Calculated properties

Crystal	System	Method	Remark	Result
a-As2Se3	one H2O molecule, at one cell's bottleneck, centred 1.99 Å from the nearest atom of the undisturbed glass, closest contact H to Se 2.32 Å	PBE0-D3(BJ) on r²SCAN+rVV10 geometries	not checked against measurements; a learned potential made the glass; one of the path's saddles is unconfirmed, so the barrier may be too low; a lower path may be missing	percolation barrier for permeation through the glass, measured from the free gas 0.29 eV; diffusion barrier (highest point on the lowest-barrier path through the glass, relative to the lowest-energy site) 0.84 eV
a-CaMgSi2O6	one He atom, at one cell's bottleneck, in a ring of 3 Ca, 1 Mg, 2 Si and 6 O atoms, centred 1.56 Å from the nearest atom of the undisturbed glass, closest contact He to O 2.15 Å	r²SCAN+rVV10	not checked against measurements; a learned potential made the glass; bonds of the glass change	percolation barrier for permeation through the glass, measured from the free gas 0.87 eV; diffusion barrier (highest point on the lowest-barrier path through the glass, relative to the lowest-energy site) 0.91 eV; permeation-barrier zero-point correction ΔE_ZPE 0.06 eV
a-MgSiO3	one Kr atom, at one cell's bottleneck, in a ring of 2 Mg, 3 Si and 5 O atoms, centred 1.69 Å from the nearest atom of the undisturbed glass, closest contact Kr to O 2.57 Å	r²SCAN+rVV10	not checked against measurements; a learned potential made the glass; bonds of the glass change; counted from a lower form of the glass	percolation barrier for permeation through the glass, measured from the free gas 4.12 eV; diffusion barrier (highest point on the lowest-barrier path through the glass, relative to the lowest-energy site) 4.10 eV; permeation-barrier zero-point correction ΔE_ZPE 0.03 eV
amorphous SiO2 of low density	one NO molecule, at one cell's bottleneck, in a ring of 8 Si and 8 O atoms, centred 2.39 Å from the nearest atom of the undisturbed glass, closest contact N to O 2.58 Å	r²SCAN+rVV10	not checked against measurements; the glass is a bond-switching model; the search can miss sites where the gas takes an electron or reacts	percolation barrier for permeation through the glass, measured from the free gas 0.27 eV; diffusion barrier (highest point on the lowest-barrier path through the glass, relative to the lowest-energy site) 0.58 eV; permeation-barrier zero-point correction ΔE_ZPE 0.04 eV
a-InGaZnO4	one Kr atom, at one cell's bottleneck, in a ring of 3 Ga, 2 In, 1 Zn and 6 O atoms, centred 0.95 Å from the nearest atom of the undisturbed glass, closest contact Kr to Zn 2.45 Å	rev-vdW-DF2 on r²SCAN+rVV10 geometries	not checked against measurements; a learned potential made the glass; bonds of the glass change; one of the path's saddles is unconfirmed, so the barrier may be too low; a lower path may be missing	percolation barrier for permeation through the glass, measured from the free gas 4.53 eV
a-Zr2Al2O7	one Kr atom, at one cell's bottleneck, in a ring of 2 Al, 3 Zr and 5 O atoms, centred 1.44 Å from the nearest atom of the undisturbed glass, closest contact Kr to O 2.47 Å	rev-vdW-DF2 on r²SCAN+rVV10 geometries	not checked against measurements; a learned potential made the glass; bonds of the glass change; a lower path may be missing	percolation barrier for permeation through the glass, measured from the free gas 7.26 eV; diffusion barrier (highest point on the lowest-barrier path through the glass, relative to the lowest-energy site) 4.16 eV
a-GeO2	one Ar atom, at one cell's bottleneck, in a ring of 8 Ge and 8 O atoms, centred 2.09 Å from the nearest atom of the undisturbed glass, closest contact Ar to O 2.60 Å	rev-vdW-DF2 on r²SCAN+rVV10 geometries	not checked against measurements; a learned potential made the glass	percolation barrier for permeation through the glass, measured from the free gas 1.06 eV; diffusion barrier (highest point on the lowest-barrier path through the glass, relative to the lowest-energy site) 1.28 eV
a-GeSe2	one H2 molecule, at one cell's bottleneck, centred 2.29 Å from the nearest atom of the undisturbed glass, closest contact H to Se 2.49 Å	r²SCAN+rVV10	not checked against measurements; a learned potential made the glass	percolation barrier for permeation through the glass, measured from the free gas 0.42 eV; diffusion barrier (highest point on the lowest-barrier path through the glass, relative to the lowest-energy site) 0.54 eV; permeation-barrier zero-point correction ΔE_ZPE 0.09 eV